## bixbyite In2O3 (Ia-3), P on O's site, charge +2, spin 1/2, about C1 symmetry, nucleus: In with 6 O at 2.10 to 2.26 Å, 3.26 Å from the atom with the most spin
HSE06 results
remark: this charge is never the stable one; the isotropic part lacks core polarization
¹¹⁵In hyperfine A-tensor eigenvalue with the smallest absolute value: 31.6 MHz
intermediate-magnitude principal value of the ¹¹⁵In hyperfine tensor: 32.3 MHz
¹¹⁵In HFC tensor principal value of greatest magnitude: 41.4 MHz